Simulation summary

## NbInPb2O6 in P2_1/c
r2SCAN results
net spin moment: 0.00 μ_B/atom

## C2H3N2Cl2 in P-1
r2SCAN+D4 results
volume per atom: 13.6 Å³/atom

## BAsO3 in R3
PBE results
volume per atom: 15.7 Å³/atom

## Ni3Mg5Li2O10 in P-1
HSE06 results
formation energy: -2.13 eV per atom